Calculated properties

## MgFeO3 (R-3), (0001) biaxial strain, ε = +1%
PBE results
spin polarisation near the Fermi level: -100 %
largest spin moment on one atom: 1.617 μB
energy relative to the unstrained cell: 2.134 meV/atom
mean in-plane stress, positive in tension: 3.409 GPa

## CoRuGeSi (P21), on the lattice of CoNiGeSi
PBE results
remark: doubtful: the average over energy may be far from the value at the Fermi level itself, and can even change the other way
spin polarisation near the Fermi level: -17.74 %

## VAlO3 (R-3), (0001) biaxial strain, ε = -1.5%
revPBE results
spin polarisation near the Fermi level: 99.84 %
largest spin moment on one atom: 1.753 μB

## MnAgAl4 (I4/mmm)
optB88-vdW results
remark: doubtful
spin polarisation near the Fermi level: 44.37 %

## Mo2F5 (C2/c), in the Cr2F5 lattice
LDA results
spin polarisation near the Fermi level: 0.04 %

## Fe4Co (Fmmm), (001) biaxial strain, ε = +1%
PBEsol results
spin polarisation near the Fermi level: 4.69 %
largest spin moment on one atom: 2.503 μB
energy relative to the unstrained cell: 2.420 meV/atom
mean in-plane stress, positive in tension: 3.374 GPa

## hcp Ni
WC results
spin polarisation near the Fermi level: -83.68 %
largest spin moment on one atom: 0.679 μB
experimental value: Ni (fcc, Fm-3m): ordered moment 0.6 μB (for Ni, 0 K, neutron diffraction)

## NiO (Fm-3m), (001) biaxial strain, ε = -1.2%
WC results
remark: not the ground state
spin polarisation near the Fermi level: 0.31 %

## VPBr, atomically thin sheet, +1% in-plane biaxial strain
PBE results
remark: doubtful
spin polarisation near the Fermi level: -19.82 %

## TiYAl2O6 (P-3m1), shear strain of +4.5% between the [1-100] and [0001] directions
PBE results
spin polarisation near the Fermi level: 100 %
largest spin moment on one atom: 0.868 μB
energy relative to the unstrained cell: 8.653 meV/atom
shear stress: 5.528 GPa

## MnCo7 (Cmm2)
PBE results
remark: doubtful
spin polarisation near the Fermi level: -43.24 %

## HfNb2VO8 (Cmmm)
optB86b-vdW results
spin polarisation near the Fermi level: 61.16 %
largest spin moment on one atom: 1.755 μB